When Y4AuAsSe2 (P2/m) (-0.8% uniaxial strain along [010]) is calculated with PBEsol, the DOS near EF (about ±0.2 eV) is 0.505 states/eV per atom, the elastic strain energy is 0.441 meV per atom and the tension-positive uniaxial stress is -0.666 GPa.

We ran HSE06 on intermetallic NbAu5 (No. 65) (under biaxial strain of +1% in the (001) plane) and found that its DOS near EF (about ±0.2 eV) is 0.568 states/eV per atom, its elastic strain energy is 0.772 meV per atom and its average in-plane stress (σxx + σyy)/2 (tensile > 0) is 0.751 GPa.